Simulation summary

Q: What does r²SCAN give for Ge substituting for In (Ge$_{In}$) in AlCu$_{2}$InTe$_{4}$ (space group I$\bar{4}$, tetragonal) (1 in 5) (remark: doubtful: the run may have ended in a false, metastable or unconverged electronic or spin state)?
A: The net spin moment of the cell is 0.256 μB and the largest spin moment on one atom is 0.025 μB.